Simulation summary

We ran ensemble Monte Carlo (on r2SCAN's valleys corrected by HSE06) on HgCu₂SiS₄ [Pmn2₁, #31] and found that its electron v_avg from x = 0 to 50 nm under an applied field of 100 kV/cm is 2.04 10⁷ cm/s and its v_drift (electrons, F = 100 kV/cm) is 1.11 10⁷ cm/s.

When BeHgS₂ [I-42d, #122] is calculated with ensemble Monte Carlo (on r2SCAN's valleys corrected by HSE06), the electron v_avg from x = 0 to 50 nm under an applied field of 100 kV/cm is 1.47 10⁷ cm/s and the v_drift (electrons, F = 100 kV/cm) is 1.53 10⁷ cm/s.

When BaGa2SiS6 [P1] is calculated with ensemble Monte Carlo (on r2SCAN's valleys corrected by HSE06), the electron v_avg from x = 0 to 50 nm under an applied field of 100 kV/cm is 0.747 10⁷ cm/s and the v_drift (electrons, F = 100 kV/cm) is 0.77 10⁷ cm/s.

When chalcopyrite lithium selenoindate (bands: hse06, direction: fastest, kelvin: 300, field: 100, length: 50, alpha: 1.0) is calculated with ensemble Monte Carlo (on r2SCAN's valleys corrected by HSE06, with an input set by hand) (remark: with an input chosen by hand), the electron v_avg from x = 0 to 50 nm under an applied field of 100 kV/cm is 1.83 10⁷ cm/s and the μe along the field (Monte Carlo) is 320 cm2/V·s.

When BaYCuSe3 [Cmcm] is calculated with ensemble Monte Carlo (on r2SCAN's valleys corrected by HSE06), the electron v_avg from x = 0 to 50 nm under an applied field of 100 kV/cm is 0.82 10⁷ cm/s and the v_drift (electrons, F = 100 kV/cm) is 0.89 10⁷ cm/s.

When Cu2ZnSnS4 [I-42m] is calculated with ensemble Monte Carlo (on r2SCAN's valleys corrected by HSE06), the electron v_avg from x = 0 to 50 nm under an applied field of 100 kV/cm is 2.31 10⁷ cm/s and the v_drift (electrons, F = 100 kV/cm) is 0.90 10⁷ cm/s.

We ran ensemble Monte Carlo (on r2SCAN's valleys corrected by HSE06, with an input set by hand) on Mg3Ga2Se6 [C2] (bands: hse06, direction: fastest, kelvin: 300, field: 100, length: 50, alpha: 3.04) (remark: with an input chosen by hand) and found that its electron v_avg from x = 0 to 50 nm under an applied field of 100 kV/cm is 1.38 10⁷ cm/s and its μe along the field (Monte Carlo) is 330 cm2/V·s.

We ran ensemble Monte Carlo (on r2SCAN's valleys corrected by HSE06, with an input set by hand) on CdMg₂Se₃ [Cc, #9] (bands: hse06, direction: fastest, kelvin: 300, field: 100, length: 50, screening: 0.087) (remark: with an input chosen by hand) and found that its electron v_avg from x = 0 to 50 nm under an applied field of 100 kV/cm is 1.98 10⁷ cm/s and its μe along the field (Monte Carlo) is 340 cm2/V·s.

When ZnIn2SnP4 [I-4] (bands: hse06, direction: fastest, kelvin: 300, field: 100, length: 50, height: 0.5) is calculated with ensemble Monte Carlo (on r2SCAN's valleys corrected by HSE06, with an input set by hand) (remark: with an input chosen by hand), the electron v_avg from x = 0 to 50 nm under an applied field of 100 kV/cm is 4.57 10⁷ cm/s and the μe along the field (Monte Carlo) is 4200 cm2/V·s.

When ordered Ga₀.₅Al₀.₅N [P3m1, #156] (bands: hse06, direction: fastest, kelvin: 300, field: 100, length: 50, height: 2.29) is calculated with ensemble Monte Carlo (on r2SCAN's valleys corrected by HSE06, with an input set by hand) (remark: with an input chosen by hand), the electron v_avg from x = 0 to 50 nm under an applied field of 100 kV/cm is 1.89 10⁷ cm/s and the μe along the field (Monte Carlo) is 1500 cm2/V·s.

We ran ensemble Monte Carlo (on r2SCAN's valleys corrected by HSE06) on InSiS₃ [R-3, #148] (bands: hse06, direction: fastest, kelvin: 300, field: 100, length: 50) and found that its electron v_avg from x = 0 to 50 nm under an applied field of 100 kV/cm is 1.538 10⁷ cm/s and its μe along the field (Monte Carlo) is 270 cm2/V·s.

We ran ensemble Monte Carlo (on r2SCAN's valleys corrected by HSE06) on AlAuTe₂ [Ibam, #72] and found that its electron v_avg from x = 0 to 50 nm under an applied field of 100 kV/cm is 2.20 10⁷ cm/s and its v_drift (electrons, F = 100 kV/cm) is 0.48 10⁷ cm/s.

When Zn₂MgP₂ [P-3m1, #164] is calculated with ensemble Monte Carlo (on r2SCAN's valleys corrected by HSE06) (remark: with couplings borrowed from higher states), the electron v_avg from x = 0 to 50 nm under an applied field of 100 kV/cm is 1.46 10⁷ cm/s and the v_drift (electrons, F = 100 kV/cm) is 1.34 10⁷ cm/s.

We ran ensemble Monte Carlo (on r2SCAN's valleys corrected by HSE06) on chalcopyrite silver gallium disulfide and found that its electron v_avg from x = 0 to 50 nm under an applied field of 100 kV/cm is 2.59 10⁷ cm/s and its v_drift (electrons, F = 100 kV/cm) is 1.31 10⁷ cm/s.